Calculated properties

Task: estimate the SevenNet-0 (machine-learned potential) result for Hg2Cd3S4Te [R3m] (+2.25% biaxial strain in the (10-10) plane, other dimensions held).
Answer: energy relative to the unstrained cell 8.634 meV/atom and mean in-plane stress, positive in tension 2.065 GPa

Task: estimate the r²SCAN result for In2AgF7 [R-3m] (uniaxial [0001] strain of -2.25%, laterally clamped).
Answer: energy relative to the unstrained cell 3.907 meV/atom and uniaxial stress, positive in tension -3.527 GPa

Task: estimate the PET-OMat-S (machine-learned potential) result for Ti6Al3C2N [P6322] (+1.5% biaxial strain in the (0001) plane, other dimensions held).
Answer: energy relative to the unstrained cell 6.399 meV/atom and mean in-plane stress, positive in tension 4.832 GPa

Q: What does SOGGA give for RaAs2O6 [P-31m] (+2.4% [1-100] uniaxial strain)?
A: The energy relative to the unstrained cell is 4.145 meV/atom and the uniaxial stress, positive in tension is 4.125 GPa.

Task: estimate the rev-vdW-DF2 result for zirconium pentatelluride [Cmcm] (uniaxial [001] strain of +1.5%, laterally clamped).
Answer: energy relative to the unstrained cell 1.568 meV/atom and uniaxial stress, positive in tension 0.925 GPa

Q: What does N12 give for Al2In3Sb2As3 [Imm2] (biaxial ε∥ = +3%, (010) plane)?
A: The energy relative to the unstrained cell is 16.28 meV/atom and the mean in-plane stress, positive in tension is 3.043 GPa.

Q: What does PET-OMat-S+D3(BJ) (machine-learned potential) give for α-TeVO4 [P21/c] (biaxial ε∥ = +1%, (100) plane)?
A: The energy relative to the unstrained cell is 1.359 meV/atom and the mean in-plane stress, positive in tension is 1.707 GPa.

Task: estimate the MS-PBEl result for SrHOCl [P63mc] (+2.25% (11-20) biaxial strain, out-of-plane dimension fixed).
Answer: energy relative to the unstrained cell 3.525 meV/atom and mean in-plane stress, positive in tension 1.436 GPa

Q: What does rVV10 give for Si2C3 [Imma] (+2.4% (010) biaxial strain, out-of-plane dimension fixed)?
A: The energy relative to the unstrained cell is 21.93 meV/atom and the mean in-plane stress, positive in tension is 12.14 GPa.

Q: What does PET-OMat-S (machine-learned potential) give for K2NiF4-type calcium orthogermanate [I4/mmm] (biaxial ε∥ = -0.75%, (001) plane)?
A: The energy relative to the unstrained cell is 0.981 meV/atom and the mean in-plane stress, positive in tension is -1.754 GPa.

Task: estimate the PET-OMat-S (machine-learned potential) result for Ga2AlAg3S6 [P31c] (uniaxial [11-20] strain of +2.4%, laterally clamped).
Answer: energy relative to the unstrained cell 0.067 meV/atom and uniaxial stress, positive in tension 0.711 GPa

Q: What does BEEF-vdW give for rhombohedral bismuth [R-3m] (+0.75% [1-100]/[11-20] shear strain)?
A: The energy relative to the unstrained cell is 0.099 meV/atom and the shear stress is 0.122 GPa.

Task: estimate the PET-OMat-S (machine-learned potential) result for AgLuO2 [P63/mmc] (+2.25% [0001]/[1-100] shear strain).
Answer: energy relative to the unstrained cell 0.291 meV/atom and shear stress 0.291 GPa

Q: What does Vashishta (force field) give for SiC [P3m1] (+1% uniaxial strain along [1-100])?
A: The energy relative to the unstrained cell is 1.032 meV/atom and the uniaxial stress, positive in tension is 3.251 GPa.

Q: What does GGA-PBEsol give for YVO4 [I41/amd] (-1% biaxial strain in the (100) plane)?
A: The energy relative to the unstrained cell is 2.966 meV/atom and the mean in-plane stress, positive in tension is -3.491 GPa.

Q: What does r2SCAN+D3(BJ) give for MoWSSe2Te [P3m1] (biaxial ε∥ = +1%, (0001) plane)?
A: The energy relative to the unstrained cell is 2.708 meV/atom and the mean in-plane stress, positive in tension is 2.134 GPa.